First-principles data

compound & symmetry & functional & softest optical mode frequency at q = 0 (negative if unstable) [cm⁻¹] \\
\hline
AlPt$_{2}$Sc$_{3}$ & #71 & DFT (PBEsol) & 57.38 \\